| crystal | space group | case | functional | remark | surface energy [J/m²] | measured |
|---|---|---|---|---|---|---|
| Al2NP | R3m | (11-20) surface, 6.9 Å film | r²SCAN | doubtful: it includes the strain energy of another functional's geometry | 0.57 | - |
| LiAlO2 | P41212 | (001) surface, 7.8 Å film | revPBE+D3(BJ) | doubtful: it includes the strain energy of another functional's geometry | 2.23 | - |
| AsPtSr (11-20) surface | P6_3/mmc | 4.3 Å slab | r²SCAN | doubtful: it includes the strain energy of another functional's geometry | 0.83 | - |
| NbTi | Cmmm | (100) surface, 8.1 Å film | DFT-LDA | doubtful: it includes the strain energy of another functional's geometry | 2.38 | - |
| FeB-type SiTi (0 0 1) surface | - | 9.9 Å slab | GGA-PBE | doubtful: it includes the strain energy of another functional's geometry | 2.40 | - |
| rock salt CTa (0 0 1) surface | - | 4.4 Å slab | revPBE | doubtful: it includes the strain energy of another functional's geometry | 1.67 | CTa (phase not stated): mean surface energy = 1.29 J/m² (1373 K) |
| AlCu2InO4 (10-10) surface | P-3m1 | 8.1 Å slab | GGA-PBE | - | 0.48 | - |
| Al4Ni3 (0 0 1) surface | C2/m | 4.5 Å slab | BLYP | doubtful: it includes the strain energy of another functional's geometry | 1.08 | - |
| Y2CH2 (11-20) surface | P-3m1 | 5.4 Å slab | GGA-PBE | doubtful: it includes the strain energy of another functional's geometry | 1.60 | - |
| CHf2N2Zr (10-10) surface | P-3m1 | 8.4 Å slab | GGA-PBE | doubtful: it includes the strain energy of another functional's geometry | 2.82 | - |
| AlCoRhTi (1 1 0) surface | P4mm | 8.5 Å slab | PET-OMAD-S (machine-learned potential) | - | 1.79 | - |
| GaSn (1 0 0) surface | I-4m2 | 16.6 Å slab | PET-OMat-S (machine-learned potential) | - | 0.30 | - |
| T′-CuLa2O4 (1 0 0) surface | I4/mmm | 10.0 Å slab | MACE-MPA-0 (machine-learned potential) | - | 0.91 | - |
| BeS3SeZn3 (11-20) surface | R3m | 3.8 Å slab | DFT-LDA | doubtful: it includes the strain energy of another functional's geometry | 0.57 | - |
| NbO5Ta (1 0 0) surface | Pmn2_1 | 9.6 Å slab | CHGNet 0.3.0 (machine-learned potential) | - | 0.54 | - |
| AgCuZr4 (1 0 0) surface | C2/m | 17.1 Å slab | r²SCAN | doubtful: it includes the strain energy of another functional's geometry | 2.31 | - |
| Cu2TlSe2 | I4/mmm | (101) surface, 7.3 Å film | PET-MAD-S 1.6 (machine-learned potential) | - | 0.40 | - |
| As2Ti (0 1 0) surface | Pnnm | 3.3 Å slab | DFT-LDA | doubtful: it includes the strain energy of another functional's geometry | 1.15 | - |
| In2PSb (11-20) surface | P3m1 | 6.7 Å slab | r²SCAN | - | 0.45 | - |
| PbS2Sn (11-20) surface | R-3m | 8.4 Å slab | SCAN | doubtful: it includes the strain energy of another functional's geometry | 0.20 | - |
| theta-NTa (11-20) surface | P-6m2 | 7.3 Å slab | PET-MAD-S 1.6 (machine-learned potential) | - | 3.33 | - |
| Ge6NbTa2 (0 0 1) surface | C222 | 20.4 Å slab | r²SCAN | doubtful: it includes the strain energy of another functional's geometry | 1.90 | - |
| B2Ga2InP5 (1 0 0) surface | I-4m2 | 5.4 Å slab | MACE-MPA-0 (machine-learned potential) | - | 0.62 | - |
| rutile-type O2Si (1 1 0) surface | - | 15.0 Å slab | SevenNet-0 (machine-learned potential) | - | 1.17 | O2Si (amorphous): mean surface energy = 0.27 J/m² (surface enthalpy) |
| monoclinic O2Zr (0 1 0) surface | P2_1/c | 10.5 Å slab | GGA-PBE | - | 2.19 | O2Zr (monoclinic, P21/c): mean surface energy = 3.4 J/m² (surface enthalpy, anhydrous surface, averaged over facets, calorimetry on nanoparticles) |
| AlCoCr2 (1 1 0) surface | F-43m | 6.1 Å slab | GGA-PBE | doubtful | 2.50 | - |
| Cr2MoN2Nb (1 1 0) surface | P4mm | 6.4 Å slab | PET-OMat-S (machine-learned potential) | - | 1.69 | - |
| InN5Sc4 (1 0 0) surface | C2/m | 13.8 Å slab | GGA-PBEsol | - | 3.31 | - |
| CdP4 (0 1 0) surface | P2_1/c | 5.1 Å slab | PET-OMat-S+D3(BJ) (machine-learned potential) | doubtful: the cells may differ in a second way, such as a distortion that only some of them made, so their differences needn't come from the stated change | 1.06 | - |
| GeO3Zn ilmenite (11-20) surface | - | 10.0 Å slab | rigid-ion Morse (force field) | - | 1.89 | - |
| CaMg2 (10-10) surface | P6_3/mmc | 10.8 Å slab | SevenNet-0 (machine-learned potential) | - | 0.39 | - |
| Th2S3-type O3Ti2 (0 0 1) surface | - | 16.4 Å slab | SevenNet-l3i5 (machine-learned potential) | - | 1.58 | - |